According to r²SCAN+U, Mn2I3Cl (C2) has a ρ of 3.66 g/cm3 and a formation energy with respect to competing phases of 51 meV per atom.
At the r²SCAN+rVV10 level, KSe₆Zr₂ (Immm) shows a ρ of 5.24 g/cm3, a formation energy with respect to competing phases of -13 meV per atom, an E_coh of 4.60 eV per atom and a D(E_F) of 0.08 per eV per atom.